Calculated properties

formula, space group, theory, cell volume per atom [Å3/atom]
LiCaAsO4, Cmcm, r²SCAN, 12.6
SrCaMgP2, Cmc2_1, r²SCAN+rVV10, 24.6